Computed values

Crystal & Space group & Functional & Result \\
\hline
C8H12S2 & Cmce, orthorhombic & r2SCAN+rVV10 & average vibrational frequency of the carbon atoms 784 cm-1; average vibrational frequency of the hydrogen atoms 1660 cm-1; average vibrational frequency of the sulfur atoms 270 cm-1 \\
In2SbAs & P-4m2 & r2SCAN+rVV10 & average phonon frequency ⟨ω⟩ 131 cm-1; Debye characteristic temperature from the first moment of the phonon spectrum 251 K; largest phonon band gap 0 cm-1; zero-point vibrational energy (ZPVE) 24.3 meV per atom; gravimetric heat capacity at constant volume (298 K) 0.225 J/g·K \\
Tb2NiMnO6 & P21/c & r2SCAN+U & average vibrational frequency of the terbium atoms 136 cm-1; average vibrational frequency of the nickel atoms 240 cm-1; average vibrational frequency of the manganese atoms 353 cm-1; average vibrational frequency of the oxygen atoms 439 cm-1 \\
ThSnI6 & P-31c & r2SCAN+rVV10 & average vibrational frequency of the thorium atoms 91 cm-1; average vibrational frequency of the tin atoms 76 cm-1; average vibrational frequency of the iodine atoms 68 cm-1 \\
delta-zinc dicyanoaurate(I) & - & DFT (r2SCAN) & average vibrational frequency of the zinc atoms 182 cm-1; average vibrational frequency of the gold atoms 79 cm-1; average vibrational frequency of the carbon atoms 703 cm-1; average vibrational frequency of the nitrogen atoms 575 cm-1 \\
Sr3Al3TaSi2O14 & P321, trigonal & DFT (r2SCAN) & average vibrational frequency of the strontium atoms 135 cm-1; average vibrational frequency of the aluminum atoms 465 cm-1; average vibrational frequency of the tantalum atoms 177 cm-1; average vibrational frequency of the silicon atoms 594 cm-1; average vibrational frequency of the oxygen atoms 484 cm-1 \\
InSbS & Cm, monoclinic & r2SCAN+rVV10 & average vibrational frequency of the indium atoms 114 cm-1; average vibrational frequency of the antimony atoms 122 cm-1; average vibrational frequency of the sulfur atoms 214 cm-1 \\
HgInAsSe & R3m & r2SCAN+rVV10 & average vibrational frequency of the mercury atoms 58 cm-1; average vibrational frequency of the indium atoms 121 cm-1; average vibrational frequency of the arsenic atoms 175 cm-1; average vibrational frequency of the selenium atoms 142 cm-1 \\
BaMn2AsP & I4mm, tetragonal & DFT (r2SCAN) & average vibrational frequency of the barium atoms 73 cm-1; average vibrational frequency of the manganese atoms 178 cm-1; average vibrational frequency of the arsenic atoms 153 cm-1; average vibrational frequency of the phosphorus atoms 242 cm-1 \\
GaMoO4 & I41md, tetragonal & r2SCAN+U & average vibrational frequency of the gallium atoms 228 cm-1; average vibrational frequency of the molybdenum atoms 256 cm-1; average vibrational frequency of the oxygen atoms 470 cm-1 \\
ZnIrAsO6 & P-31c, trigonal & DFT (r2SCAN) & average vibrational frequency of the zinc atoms 139 cm-1; average vibrational frequency of the iridium atoms 200 cm-1; average vibrational frequency of the arsenic atoms 269 cm-1; average vibrational frequency of the oxygen atoms 480 cm-1 \\
AgPtIrO6 & P-31c, trigonal & DFT (r2SCAN) & average vibrational frequency of the silver atoms 120 cm-1; average vibrational frequency of the platinum atoms 188 cm-1; average vibrational frequency of the iridium atoms 192 cm-1; average vibrational frequency of the oxygen atoms 455 cm-1 \\
Cu2In2Te3S & C2 & r2SCAN+rVV10 & average vibrational frequency of the copper atoms 119 cm-1; average vibrational frequency of the indium atoms 117 cm-1; average vibrational frequency of the tellurium atoms 116 cm-1; average vibrational frequency of the sulfur atoms 256 cm-1 \\
Li4TaN3 & Ibca, orthorhombic & DFT (r2SCAN) & average vibrational frequency of the lithium atoms 420 cm-1; average vibrational frequency of the tantalum atoms 185 cm-1; average vibrational frequency of the nitrogen atoms 509 cm-1 \\
AgBiO2 & P21/m, monoclinic & r2SCAN+rVV10 & average vibrational frequency of the silver atoms 118 cm-1; average vibrational frequency of the bismuth atoms 106 cm-1; average vibrational frequency of the oxygen atoms 378 cm-1 \\
Pr2Te4O11 & C2/c & DFT (r2SCAN) & average vibrational frequency of the praseodymium atoms 141 cm-1; average vibrational frequency of the tellurium atoms 182 cm-1; average vibrational frequency of the oxygen atoms 403 cm-1 \\
MgMn2GaO6 & P1, triclinic & r2SCAN+U & average vibrational frequency of the magnesium atoms 332 cm-1; average vibrational frequency of the manganese atoms 307 cm-1; average vibrational frequency of the gallium atoms 229 cm-1; average vibrational frequency of the oxygen atoms 455 cm-1 \\
Ba2CaFeO6 & Fm-3m & r2SCAN+U & average vibrational frequency of the barium atoms 92 cm-1; average vibrational frequency of the calcium atoms 246 cm-1; average vibrational frequency of the iron atoms 281 cm-1; average vibrational frequency of the oxygen atoms 351 cm-1 \\
CoMnCr4S8 & F-43m & DFT (r2SCAN) & average vibrational frequency of the cobalt atoms 179 cm-1; average vibrational frequency of the manganese atoms 181 cm-1; average vibrational frequency of the chromium atoms 236 cm-1; average vibrational frequency of the sulfur atoms 272 cm-1 \\
Tb(SO4)F·H2O & P21/c, monoclinic & DFT (r2SCAN) & average vibrational frequency of the terbium atoms 133 cm-1; average vibrational frequency of the hydrogen atoms 1669 cm-1; average vibrational frequency of the sulfur atoms 697 cm-1; average vibrational frequency of the oxygen atoms 498 cm-1; average vibrational frequency of the fluorine atoms 291 cm-1 \\
barium metatantalate & C2/m, monoclinic & DFT (r2SCAN) & average vibrational frequency of the barium atoms 94 cm-1; average vibrational frequency of the tantalum atoms 183 cm-1; average vibrational frequency of the oxygen atoms 447 cm-1 \\
Cu3NbTe2Se2 & Cmm2, orthorhombic & r2SCAN+rVV10 & average vibrational frequency of the copper atoms 138 cm-1; average vibrational frequency of the niobium atoms 221 cm-1; average vibrational frequency of the tellurium atoms 122 cm-1; average vibrational frequency of the selenium atoms 161 cm-1 \\
MoRu3 & P-6m2 & DFT (r2SCAN) & average vibrational frequency of the molybdenum atoms 168 cm-1; average vibrational frequency of the ruthenium atoms 179 cm-1 \\
C14H10O6U & C2/m & r2SCAN+rVV10 & average vibrational frequency of the uranium atoms 136 cm-1; average vibrational frequency of the hydrogen atoms 1665 cm-1; average vibrational frequency of the carbon atoms 866 cm-1; average vibrational frequency of the oxygen atoms 462 cm-1 \\